Computed values

- monoclinic Li7Cu (space group C2/m, #12): HSE06 (remark: doubtful: it includes the strain energy of another functional's geometry) ΔEf 0.01 eV/atom
- monoclinic RhCoNi2Pt2 (space group Cm, #8): MACE-MPA-0 (machine-learned potential) ΔEf 0.00 eV/atom
- orthorhombic AuPd4 (space group Immm, #71): PBEsol ΔEf -0.02 eV/atom
- orthorhombic AgAlS2 (space group Pna21, #33): HSE06 ΔEf -0.91 eV/atom
- monoclinic Sn2ZnO2Cl2 (space group C2/m, #12): PBEsol ΔEf -1.29 eV/atom
- tetragonal PtRu8 (space group I4/mmm, #139): GAM (remark: doubtful: it includes the strain energy of another functional's geometry) ΔEf 0.08 eV/atom
- rhombohedral Ca3Ga2O6 (space group R-3c, #167): HSE06 ΔEf -2.37 eV/atom
- trigonal ScInPbI6 (space group P312, #149): LDA (remark: doubtful: it includes the strain energy of another functional's geometry) ΔEf -1.17 eV/atom
- cubic HfPdAgAl (space group F-43m, #216): MACE-MPA-0 (machine-learned potential) ΔEf -0.48 eV/atom
- tetragonal Ge2Mg2STe3 (space group P4/mmm, #123): vdW-DF2 ΔEf -0.55 eV/atom
- Sr2MgPb3 (space group Cm): r2SCAN+rVV10 ΔEf -0.52 eV/atom
- hexagonal La3CuSiS7 (space group P63, #173): PET-OMat-S (machine-learned potential) ΔEf -1.66 eV/atom
- Sc7V2Te2 (space group Imm2): optPBE-vdW (remark: doubtful: it includes the strain energy of another functional's geometry) ΔEf -0.27 eV/atom
- triclinic Al3GaP4S12Se4 (space group P1, #1): SevenNet-0+D3(BJ) (machine-learned potential) ΔEf -0.56 eV/atom
- rhombohedral NaYIn2Cl6 (space group R3, #146): PBEsol ΔEf -1.64 eV/atom
- tetragonal Hg2TeS (space group P4/mmm, #123): r2SCAN ΔEf 0.01 eV/atom